beta-Si3N4 [P6_3/m, No. 176], carbon on the nitrogen site, net charge +1, on the nitrogen lattice site with 3 N–Si bonds of 1.73 Å | r2SCAN meta-GGA | Bader charge of N (one atom 3.4 Å from the defect's centre) -2.31 e | Bader charge of N (mean over 3 atoms 4.4 Å from the defect's centre) -2.31 e